Simulation summary

Within DFT (r2SCAN), tetragonal SrTiC (space group P4/nmm) is found to have a mean atomic volume of 26.2 Å3/atom.